1. SiH3N(CH3)2 on Co/Si-terminated CoSi(100) with 0.6 iPr-dad nm⁻² preadsorbed, 1.56 nm² cell, iPr-dad: 1,4-diisopropyl-1,4-diazabutadiene: optB88-vdW//rev-vdW-DF2 (remark: the same calculation in rev-vdW-DF2 missed its lab check on clean surfaces; it may split as it lands) chemisorption or physisorption energy (negative if bound) -1.95 eV
2. Rh(EtCp)(CO)2 adsorbed on Rh(111) precovered with 1.3 (EtCp) per nm², simulation cell of 1.57 nm² in the surface plane: optB88-vdW//rev-vdW-DF2 (remark: the same calculation in rev-vdW-DF2 missed its lab check on clean surfaces) chemisorption or physisorption energy (negative if bound) -3.56 eV
3. OH adsorbed at the a-Si3N4 surface with 4.3 nm⁻² F and 4.3 nm⁻² NH, non-dissociative adsorption, θ = 0.86 nm⁻²: HSE06-D3//r²SCAN+rVV10 (remark: not checked against measurements; one small patch, and a learned potential made the glass; the surface is metastable, as it has a lower form; a bond of the surface opens) E_slab+ads − E_slab − E_ads,free -2.71 eV
4. SiCl4 adsorbed on Si-terminated NbSi2(10-12) precovered with 9.1 Cl per nm², 1.53 nm² cell: RPBE//rev-vdW-DF2 (remark: the same calculation in rev-vdW-DF2 missed its lab check on clean surfaces; the surface itself rearranges; the layer rearranges into a lower form than its reference; the layer has a lower arrangement that the search missed; the search may have missed a lower arrangement of the layer; may include a further rebuilding of the surface) chemisorption or physisorption energy (negative if bound) 0.20 eV, change in adsorbate binding energy from the clean surface (positive = weakened, negative = strengthened) -0.02 eV